Calculated properties

N12 predicts that a (100) slab of RaAgPoF (P4/nmm) (4.7 Å thick layer) has an electron affinity of 2.7 eV.
r²SCAN predicts that a (11-20) slab of In2Ga3AsSb4 (R3m) (4.4 Å thick layer) has an electron affinity of 3.8 eV.